- TiO2 (titanium(IV) oxide) [Pnma, #62], (001) facet, 13.5 Å thick film: PBEsol surface energy γ 0.79 J m⁻² [measured: TiO2 (rutile, P42/mnm): mean surface energy = 2.2 J/m² (surface enthalpy)]
- cobalt nickel silicide CoNiSi4 [R-3m, #166], (11-20) facet, 7.5 Å thick film: PBE (remark: doubtful: it includes the strain energy of another functional's geometry) surface energy γ 1.45 J m⁻²
- ordered YSc0.5Al0.5N2 [R-3m, #166], (11-20) facet, 8.2 Å thick film: PBE surface energy γ 2.07 J m⁻²
- Ag2GeS3 [Cmc21, #36], (010) facet, 3.5 Å thick film: PET-MAD-S 1.6+D3(BJ) (machine-learned potential) surface energy γ 0.38 J m⁻²
- 3C-metallic silver, (001) facet, 6.1 Å thick film: PET-OMAD-S (machine-learned potential) surface energy γ 1.17 J m⁻² [measured: Ag (Fm-3m): mean surface energy = 1.1 J/m² (solid-vapour, at the melting point)]
- zinc blende aluminium arsenide, (110) facet, 10.0 Å thick film: PET-OMAD-S (machine-learned potential) surface energy γ 0.78 J m⁻²
- rock salt NaCl [Fm-3m, #225], (110) facet, 10.0 Å thick film: LDA (remark: doubtful: it includes the strain energy of another functional's geometry) surface energy γ 0.42 J m⁻² [measured: NaCl (Fm-3m): surface energy = 0.3 J/m² (single crystal)]
- rock salt silver monochloride [Fm-3m, #225], (110) facet, 21.2 Å thick film: r²SCAN surface energy γ 0.41 J m⁻²
- face-centered cubic aluminium, (001) facet, 4.0 Å thick film: EAM (force field) surface energy γ 1.08 J m⁻² [measured: Al (Fm-3m): mean surface energy = 0.98 J/m² (solid-vapor surface)]
- ζ′-Ag2Ga, (10-10) facet, 6.8 Å thick film: PBE surface energy γ 0.74 J m⁻²
- PdNi [Pmmn], (100) surface, 8.1 Å film: EAM (force field) surface energy γ 1.81 J m⁻²
- intermetallic MnFeNi2 [Pmmm, #47], (110) facet, 6.3 Å thick film: PET-OMat-S (machine-learned potential) surface energy γ 1.97 J m⁻²
- C14 YOs2 [P63/mmc, #194], (10-10) facet, 4.5 Å thick film: vdW-DF (remark: doubtful: it includes the strain energy of another functional's geometry) surface energy γ 2.16 J m⁻²
- rhombohedral germanium(II) telluride, (11-20) facet, 6.2 Å thick film: optB88-vdW (remark: doubtful: it includes the strain energy of another functional's geometry) surface energy γ 0.51 J m⁻²
- MgZnPI [P3m1], (11-20) surface, 6.4 Å film: MACE-MPA-0+D3(BJ) (machine-learned potential) surface energy γ 0.50 J m⁻²
- Zn3S2Se [Imm2, #44], (100) facet, 3.8 Å thick film: SevenNet-0 (machine-learned potential) surface energy γ 0.30 J m⁻²